First-principles data

formula  symmetry  case  functional  result
Ba3ZrTi2O9  Cmmm, no. 65  +3% uniaxial strain along [100], other dimensions held  rigid-ion Morse (force field)  strain energy per atom 10.90 meV per atom; uniaxial stress (+ tensile, − compressive) 8.355 GPa
brookite titanium dioxide  -  +0.8% biaxial strain in the (010) plane  MACE-MPA-0+D3(BJ) (machine-learned potential)  strain energy per atom 1.114 meV per atom; average in-plane normal stress (+ tensile, − compressive) 2.033 GPa
SnCl4  P2/c  +1.6% biaxial strain in the (001) plane  PBE+D3(BJ)  strain energy per atom 0.408 meV per atom; average in-plane normal stress (+ tensile, − compressive) 0.271 GPa
Bi5SbSe4Te5  Cm, no. 8  -1.2% biaxial strain in the (001) plane  GFN1-xTB (tight binding)  strain energy per atom 1.601 meV per atom; average in-plane normal stress (+ tensile, − compressive) -0.776 GPa
HfSe2 (hafnium diselenide)  -  two-dimensional structure, +0.5% biaxial strain in its plane  PET-OMAD-S (machine-learned potential)  strain energy per atom 0.570 meV per atom; average in-plane stress (tensile positive) 0.483 N/m
CdHgSe2  P-4m2  +1% biaxial strain in the (001) plane, other dimensions held  WC  strain energy per atom 1.953 meV per atom; average in-plane normal stress (+ tensile, − compressive) 1.043 GPa
ZnO  F-43m  -2% biaxial strain in the (111) plane  RPBE  strain energy per atom 7.436 meV per atom; average in-plane normal stress (+ tensile, − compressive) -4.506 GPa
W2S3Te  Imm2, no. 44  -0.5% uniaxial strain along [100]  PET-OMat-S+D3(BJ) (machine-learned potential)  strain energy per atom 0.309 meV per atom; uniaxial stress (+ tensile, − compressive) -0.993 GPa